According to r²SCAN, Ti substituting for Si at the coincidence interface of tetragonal WSi2(110) with Si-terminated 3C-SiC(111) (substituting on the most compressed Si site, one solute atom per 0.71 nm², matched at 4:9 surface cells, rotated by 0.2°, SiC strained by -1.7% and -2.5%) (remark: not checked against measurements; an idealized interface, with no sites tried inside the SiC) has a solute binding energy relative to a substitutional site in bulk WSi₂, negative if bound of 0.16 eV.
At the r²SCAN level, WSi₂ (C11b), (112)[11̄0] symmetric tilt GB, Sn on Si site (replacing Si at the most open boundary site, coverage of one solute atom per 0.82 nm²) (remark: not checked against measurements) shows a solute binding energy relative to a substitutional site in bulk WSi₂, negative if bound of -0.71 eV.
According to GGA-PBEsol, Co substituting for W at the coincidence interface of tetragonal WSi2(110) with Ti-terminated TiN(111) (one solute atom per 0.71 nm², matched at 4:9 surface cells, rotated by 0.2°, TiN strained by 1.2% and 0.4%) (remark: not checked against measurements; an idealized interface, with no sites tried inside the TiN) has an energy change on moving the solute from a substitutional site in bulk WSi₂ to the most stable segregation site of -2.09 eV.
According to r²SCAN, C substituting for Si at the coincidence interface of tetragonal WSi2(110) with Ta-terminated WC-type TaN(0001) (substituting for Si 0.3 Å from the interface plane, one solute atom per 0.71 nm², matched at 4:9 surface cells, rotated by 0.2°, TaN strained by 3.1% and 2.3%) (remark: not checked against measurements; an idealized interface, with no sites tried inside the TaN; the solute relaxes over 1 Å off that site) has a solute binding energy relative to a substitutional site in bulk WSi₂, negative if bound of -2.11 eV.